Simulation summary

Q: What does r2SCAN+D3(BJ) give for the (110) surface of Zr6C3N2 (C2/m, #12) (4.7 Å thick layer)?
A: The work function is 3.0 eV.

Task: estimate the PET-MAD-S 1.6 (machine-learned potential) result for a neutral rhodium vacancy (site 1 of 2) in Sc4FeRh3 (I4/mmm, #139) (32-atom cell, chemical potentials of the pure elements).
Answer: formation energy 2.8 eV

Task: estimate the HSE06 hybrid DFT result for CdHgSeTe (P3m1).
Answer: theoretical gap between filled and empty levels 0.133 eV

Task: estimate the DFT (PBEsol) result for Co2B (I4/mmm, #139).
Answer: net magnetic moment 0.4 μB per atom
When Co2B (Al2Cu type, I4/mcm) is measured, the saturation moment per atom is 0.507 μB (bulk magnetic measurements).

Task: estimate the HSE06 hybrid DFT result for Ta2WB6 (R-3m) (remark: doubtful: it includes the strain energy of another functional's geometry).
Answer: energy of mixing from TaB2 and WB2 in the P6/mmm structure 2.789 meV/atom

Q: What does BEEF-vdW give for hafnium replacing zirconium in ScZrBi (I4/mmm, #139) (1-in-10 replacement)?
A: The density of states within about 0.4 eV of the Fermi level is 0.987 states/eV per atom.

Q: What does WC give for the (110) surface of Pd8ZnIn2 (C2/m, #12) (7.8 Å thick layer) (remark: doubtful: it includes the strain energy of another functional's geometry)?
A: The surface energy is 1.8 J/m².

Q: What does MACE-MPA-0 (machine-learned potential) give for Pd8Al (I4/mmm, #139) (remark: without LO-TO splitting)?
A: The highest zone-center phonon frequency is 204 cm⁻¹.

Task: estimate the r2SCAN meta-GGA result for CsK2InBr4 (I4/mmm).
Answer: theoretical band gap 2.9 eV

Q: What does N12 give for phosphorus replacing sulfur (site 4 of 4) in triclinic TlSbS2 (1-in-16 replacement) (remark: doubtful: it includes the strain energy of another functional's geometry)?
A: The substitution energy is 2.0 eV.

Q: What does HSE06 hybrid DFT give for N substituting for O (site 4 of 4) in SrPbHf2O6 (Amm2) (1 in 18)?
A: The lattice constant a is 4.143 Å, the lattice constant b is 8.277 Å, the lattice constant c is 8.199 Å, the mean distance from the doped site to its 2 nearest neighbours is 2.133 Å and the change in volume per atom is 0.342 %.

Task: estimate the PBEsol+D3 result for a (100) film of Cd2HgTe3 (about 14 Å thick ({11-20} on the underlying hexagonal axes), with Se for the outermost Te).
Answer: theoretical band gap 1.1 eV

Task: estimate the r2SCAN+rVV10 result for Pb substituting for Al in K2AlH5 (P4/mmm) (1 in 4) (remark: doubtful: the moment doesn't fit the electron count, so bands are partly filled on this k-mesh).
Answer: net spin moment of the cell 0.852 μB and largest spin moment on one atom 0.095 μB

Task: estimate the r2SCAN meta-GGA result for the (100) surface of Y3PSb2 (I4/mmm, #139) (4.2 Å thick layer).
Answer: theoretical band gap 0.7 eV

Task: estimate the HSE06 hybrid DFT result for CuAg3P4Se4 (Pm) (remark: doubtful: it includes the strain energy of another functional's geometry).
Answer: energy of mixing from CuPSe and AgPSe in the Pnma structure 7.687 meV/atom

Task: estimate the DFT (PBEsol) result for molybdenum replacing iron (4-fold site) in Fe3O4 (Fd-3m, #227) (1-in-12 replacement).
Answer: substitution energy 1.5 eV